| Compound | System | Method | Remark | Result |
|---|---|---|---|---|
| Si dangling bond with mixed back-bonding (two C, one N) near nitrided-SiO2-covered 4H-SiC(11-20) | 0.6 Å into the 4H-SiC from interface 2, total charge 0, reaction: Si• + NH3 → Si-NH2 + H | DFT (r2SCAN) | one path at one site in one model; the bonds that change differ from those named; not checked against measurements | forward reaction barrier 1.71 eV; activation energy of the reverse reaction 0.56 eV; reaction energy, ΔE 1.15 eV |
| SiO2 layer on Si(110) | Si dangling bond (backed by three Si, a centre of the Pb family) near the interface, 0.9 Å into the Si from interface 1, total charge 0, reaction: Si• + NH3 → Si-NH2 + H | DFT (r2SCAN) | one path at one site in one model; the released atom ends up bonded, not free; an end point may not be fully relaxed; more than one step, with one saddle converged; the path dips below its start; not checked against measurements | forward reaction barrier 0.81 eV |